Relaxed structures from a DFT study of the reaction Ru(C2H5)Cp(CO)2* → Ru(C2H4)Cp(CO)2* + H* on Ru(10-15) precovered with 8.9 O per nm²

They can include metastable forms and reference structures, such as a clean host or a free molecule. Learned potentials proposed many of the starting structures, and made any amorphous part.

A slab (O15Ru100), relaxed in rev-vdW-DF2 with the first 50 atoms held:
115
Lattice="14.2115 0 0 -6.4626 11.9131 0 0 0 25" pbc="T T F"
Ru 7.378 0.919 6
Ru 6.086 3.301 6
Ru 4.793 5.684 6
Ru 3.501 8.067 6
Ru 2.208 10.449 6
Ru 0.273 0.148 6.134
Ru -1.02 2.53 6.134
Ru -2.312 4.913 6.134
Ru -3.605 7.296 6.134
Ru -4.897 9.678 6.134
Ru 4.793 1.058 6.803
Ru 3.501 3.441 6.803
Ru 2.208 5.824 6.803
Ru 0.916 8.206 6.803
Ru -0.377 10.589 6.803
Ru 11.899 0.287 6.937
Ru 10.607 2.67 6.937
Ru 9.314 5.053 6.937
Ru 8.022 7.435 6.937
Ru 6.729 9.818 6.937
Ru 2.208 1.198 7.607
Ru 0.916 3.581 7.607
Ru -0.377 5.963 7.607
Ru -1.669 8.346 7.607
Ru -2.962 10.729 7.607
Ru 9.314 0.427 7.741
Ru 8.022 2.81 7.741
Ru 6.729 5.192 7.741
Ru 5.437 7.575 7.741
Ru 4.144 9.957 7.741
Ru -0.377 1.338 8.411
Ru -1.669 3.72 8.411
Ru -2.962 6.103 8.411
Ru -4.254 8.485 8.411
Ru -5.547 10.868 8.411
Ru 6.729 0.567 8.544
Ru 5.437 2.949 8.544
Ru 4.144 5.332 8.544
Ru 2.852 7.714 8.544
Ru 1.559 10.097 8.544
Ru 11.25 1.477 9.214
Ru 9.957 3.86 9.214
Ru 8.665 6.242 9.214
Ru 7.372 8.625 9.214
Ru 6.08 11.008 9.214
Ru 4.144 0.706 9.348
Ru 2.852 3.089 9.348
Ru 1.559 5.471 9.348
Ru 0.267 7.854 9.348
Ru -1.026 10.237 9.348
Ru 8.671 1.619 10.014
Ru 7.38 4.01 10.017
Ru 6.102 6.412 10.03
Ru 4.772 8.754 9.964
Ru 3.525 11.142 10.01
Ru 1.565 0.823 10.137
Ru 0.279 3.234 10.129
Ru -1.05 5.613 10.104
Ru -2.297 7.962 10.143
Ru -3.627 10.389 10.13
Ru 6.061 1.739 10.835
Ru 4.765 4.122 10.793
Ru 3.474 6.531 10.803
Ru 2.205 8.897 10.821
Ru 0.871 11.274 10.826
Ru 13.145 0.985 10.919
Ru 11.865 3.349 10.922
Ru 10.599 5.739 10.909
Ru 9.289 8.12 10.937
Ru 8.024 10.537 10.906
Ru 3.525 1.907 11.642
Ru 2.172 4.267 11.645
Ru 0.91 6.676 11.641
Ru -0.396 9.049 11.614
Ru 10.618 1.102 11.685
Ru -1.618 11.422 11.695
Ru 9.324 3.456 11.796
Ru 7.985 5.935 11.81
Ru 6.748 8.295 11.755
Ru 5.408 10.689 11.752
Ru -2.955 9.133 12.325
Ru 0.753 2.058 12.39
Ru -0.445 4.293 12.389
Ru 8.041 1.389 12.529
Ru 5.499 5.929 12.483
Ru -1.789 6.839 12.494
Ru 2.881 10.833 12.478
Ru -4.33 11.479 12.534
Ru 6.862 3.703 12.622
Ru 4.104 8.442 12.569
Ru 12.55 2.191 13.08
Ru 11.242 4.519 13.143
Ru 7.315 11.749 13.14
O 2.391 1.44 13.243
Ru 9.933 7.037 13.206
Ru 8.718 9.197 13.21
O 5.787 9.34 13.201
Ru 4.177 3.867 13.331
O -0.115 6.031 13.251
Ru 1.679 8.559 13.34
O -2.611 10.783 13.333
Ru 5.505 1.501 13.399
Ru 2.966 6.244 13.355
Ru 0.329 10.977 13.46
O 8.49 3.033 13.601
O 7.077 5.483 13.6
O 2.275 4.452 13.707
O 2.059 11.885 13.894
O -2.713 6.122 14.191
O -5.456 11.018 14.188
O 3.329 7.818 14.388
O 9.169 8.036 14.65
O 5.812 0.165 14.694
O 4.549 2.64 14.665
O 0.778 9.502 14.658
